DFT results

oxygen vacancy in amorphous In–Ga–Zn–O (In:Ga:Zn = 2:1:1), averaged over 6 sites whose O site has 3 In and 1 Zn neighbours / DFT-HSE06 (remark: a learned potential made the glass; probably too shallow; leaves out levels buried in the valence band; some of its traps are shallow in r2SCAN, and may ionise in a larger cell) / filled Kohn-Sham defect level relative to the conduction band minimum, charge 0: -1.04 eV
Co(0001) (clean surface), Si atom (in ClSi; bonded to Cl, and to 3 Co of the surface) of reacted Si2Cl6 (split into Cl3Si2 (on Co) and 3 × Cl (on Co)), coverage 1.19 × 10¹⁴ cm⁻² / RPBE ΔSCF on r2SCAN+rVV10 geometries (remark: its lab check passed, but had no case like this; other products may be lower) / silicon 2p3/2 electron binding energy below the Fermi level after calibration against a single experimental peak: 99.97 eV
Nb(CO)$_2$(a) → Nb(CO)(a) + CO(a) at the Si-terminated NbSi$_2$(10$\bar{1}$2) surface / rev-vdW-DF2 (remark: this method puts whole depositions too far uphill; the surface itself rearranges) / reaction energy E$_{rxn}$, non-interacting separate adsorbates: -0.14 eV
a-Al$_2$O$_3$ with a surface OH coverage of 7.2 per nm², reaction Ru(chd)(CO)3 → Ru(chd)(CO)2* + CO (Ru(chd)(CO)3 = tricarbonyl(1,3-cyclohexadiene)ruthenium), in-plane cell area 1.11 nm² / HSE06-D3(BJ)//r2SCAN+rVV10 (remark: not checked against measurements; one patch of a glass that a learned potential made; other bonds change too; the slab has a lower form) / ΔE, separated reactants → adsorbed products: -0.07 eV / overall reaction energy, separated reactants to separated products: 0.20 eV / desorption energy of the gaseous by-product: 0.27 eV
C (carbon) (space group Fd$\bar{3}$m), substitutional Li (Li$_{\mathrm{C}}$), charge state +1, 2 unpaired electrons, off-center Li, free-carrier scattering neglected, defect concentration 1 × 10²⁰ cm⁻³ / PBEsol (partly with r2SCAN force constants) + T-matrix and Boltzmann transport (remark: the same calculation in r2SCAN missed its lab check on dopants that give free carriers; leaves out scattering by the defect's spin or reorientation; from a small supercell, whose images affect the defect strongly; rough, as a distortion around the defect is nearly unstable) / 200 K lattice thermal conductivity: 1170 W/mK / 400 K lattice thermal conductivity: 495 W/mK / 600 K lattice thermal conductivity: 410 W/mK
CH$_4$(a) → CH$_3$(a) + H(a) on IrAl(110)-Al/Ir / r2SCAN+rVV10//rev-vdW-DF2 (remark: the same calculation in rev-vdW-DF2 missed its lab check) / activation energy from the adsorbed reactant: 0.53 eV / apparent activation barrier, referenced to the gas-phase reactant: 0.39 eV
Au (gold) (space group Fm$\bar{3}$m) / DFT-r2SCAN (remark: not checked against measurements) / bulk Sharvin conductance per unit area in the [1$\bar{1}$0] direction at 300 K: 0.902 ×10¹⁵ S/m²
isolated N⁰–Tc⁰ atom pair, lowest-energy electronic solution found, vs. two non-interacting atoms / scalar-relativistic PBE0 (remark: not checked against measurements) / pair potential V(r) at r = 0.15 Å: 9892.7 eV / pair potential V(r) at r = 0.2 Å: 5827.4 eV / pair potential V(r) at r = 0.25 Å: 3680.2 eV / pair potential V(r) at r = 0.3 Å: 2409.5 eV / pair potential V(r) at r = 0.35 Å: 1634.4 eV / pair potential V(r) at r = 0.4 Å: 1148.0 eV
interstitial N at the Σ5 (210)[001] symmetric tilt grain boundary in L12 Al3Sc, 0.89 solute atoms per nm² / DFT-r2SCAN (remark: not checked against measurements) / ΔE$_{seg}$, most stable site, referenced to the like site in bulk Al$_3$Sc (negative for binding): -0.75 eV
intermediate of the gas-phase ligand exchange Nb((CH3)3CN)(N(CH3)2)3 + SiH2Cl2 → Nb((CH3)3CN)(N(CH3)2)2Cl + SiH2ClN(CH3)2, spin singlet, new bonds made and old ones not yet broken, off-path / PW6B95-D3(BJ)//ωB97X-D3(BJ) (remark: not checked against measurements) / enthalpy minus the summed enthalpies of the isolated reactants, all at 298 K: -46.4 kJ mol⁻¹
Al–CH$_3$CH(CH$_2$)CH$_3$ bond cleavage in Al(CH$_3$CH(CH$_2$)CH$_3$)* to give Al* + CH$_3$CH(CH$_2$)CH$_3$* on the Al-terminated (100) surface of RuAl / r2SCAN+rVV10//rev-vdW-DF2 (remark: the same calculation in rev-vdW-DF2 missed its lab check) / activation energy from the adsorbed reactant: 0.36 eV
zero-bias junction of FE ZrO$_2$(001) (Pca2_1) with Mo-terminated MoN(0001) on both sides, monodomain ferroelectric 8 cation layers thick, NiAs-phase MoN strained to be commensurate with it, sharp interfaces, zero of polarization at cubic fluorite / HSE06 band edges on the r2SCAN+rVV10 line-up (remark: this method missed its lab check; the electrode is strained by up to 7.6%) / Φ$_n$ (P pointing away from the interface): 1.61 eV / n-type SBH (polarization into the interface): 2.31 eV / p-type Schottky barrier with polarisation pointing away from the interface: 3.94 eV / hole Schottky barrier height with polarization pointing toward the interface: 3.23 eV